DFT results

Task: estimate the ωB97X-D3(BJ) result for the transition state of the gas-phase protolysis Pt(CH3)3Cp + N2H4 → Pt(NH2NH)(CH3)2Cp + CH4 (singlet path).
Answer: Pt-C distance (breaking bond) 2.31 angstrom, Mayer bond order of the scissile platinum–carbon bond 0.46, H-N distance (breaking bond) 1.32 angstrom, Mayer bond order of the scissile hydrogen–nitrogen bond 0.35, Pt-N distance (forming bond) 2.17 angstrom and Pt–N Mayer bond order (forming bond) 0.74